{"formula": "the second intermediate in the aqueous cleavage of the V-O bond of VO(OH)2-OVO(OH)2 (a cluster model of V2O5) by HCl", "case": "3 further explicit waters, etchant at 1 mol/L, its parts already together, a path on which the metal first binds the new group; at this point: with the bond whole and a new group other than water on the metal", "xc": "ωB97M-V/SMD//B3LYP-D4", "Wiberg bond index of the V–O bond to the leaving group": 0.67, "central V atomic charge (IAO) [e]": 1.33, "IAO charge on the leaving O [e]": -0.80, "V–Cl Wiberg index for the newly created bond": 0.68}